{"formula": "triclinic SnTiCa2Si2O10", "sg": "P-1", "xc": "r2SCAN", "elastic stiffness constant C45 [GPa]": 21.0, "elastic stiffness constant C46 [GPa]": 9.5, "elastic stiffness constant C56 [GPa]": 14.6}